Simulation summary

At the HISS level, the (100) surface of CaCu2Al2 (I4/mmm) (6.2 Å film) shows an E_vac − E_F of 3.71 eV.
According to HSE06 hybrid DFT, the point defect Cd_Ga in a sheet of BiGaSb₂Se₆ (1 in 4) (remark: doubtful) has an E_vac − E_F of 5.82 eV.